Simulation summary

Ca5CrN5 (space group C2/m)
functional: r2SCAN shifted to the HSE06 gap
n(0): 3.08
high-frequency dielectric constant ε∞: 9.50
RI at 589 nm: 2.61
long-wavelength birefringence: 0.810
birefringence at 589 nm: 0.777
absorption threshold for vertical transitions at α = 1 μm⁻¹: 0.77 eV

In2NaSbO6 (space group No. 146)
functional: r2SCAN shifted to the HSE06 gap
n(0): 1.90
high-frequency dielectric constant ε∞: 3.61
RI at 589 nm: 1.94
long-wavelength birefringence: 0.026
birefringence at 589 nm: 0.026
Abbe number (νd): 28

Tm2O2S (space group No. 164)
functional: r2SCAN shifted to the HSE06 gap
n(0): 2.15
high-frequency dielectric constant ε∞: 4.63
RI at 589 nm: 2.20
long-wavelength birefringence: 0.002
birefringence at 589 nm: 0.001
Abbe number (νd): 32

Gd4Ca3O9 (space group No. 146)
functional: r2SCAN shifted to the HSE06 gap
n(0): 1.90
high-frequency dielectric constant ε∞: 3.59
RI at 589 nm: 1.93
long-wavelength birefringence: 0.009
birefringence at 589 nm: 0.009
Abbe number (νd): 41

LaCeO2I2 (space group P4mm)
functional: r2SCAN+rVV10 shifted to the HSE06 gap
n(0): 1.96
high-frequency dielectric constant ε∞: 3.86
RI at 589 nm: 2.00
long-wavelength birefringence: 0.074
birefringence at 589 nm: 0.079
Abbe number (νd): 44

C12H14BiBr5N2 (space group No. 14)
functional: r2SCAN shifted to the HSE06 gap with spin–orbit coupling
n(0): 2.04
high-frequency dielectric constant ε∞: 4.17
RI at 589 nm: 2.46
long-wavelength birefringence: 0.254
birefringence at 589 nm: 1.018
absorption threshold for vertical transitions at α = 1 μm⁻¹: 2.06 eV

CeSrAsP (space group No. 160)
functional: r2SCAN+rVV10 shifted to the HSE06 gap
n(0): 3.43
high-frequency dielectric constant ε∞: 11.7
RI at 589 nm: 4.16
long-wavelength birefringence: 0.392
birefringence at 589 nm: 0.934
absorption threshold for vertical transitions at α = 1 μm⁻¹: 1.55 eV

CaS2O6 (space group No. 146)
functional: r2SCAN+rVV10 shifted to the HSE06 gap
n(0): 1.57
high-frequency dielectric constant ε∞: 2.47
RI at 589 nm: 1.59
long-wavelength birefringence: 0.025
birefringence at 589 nm: 0.022
Abbe number (νd): 58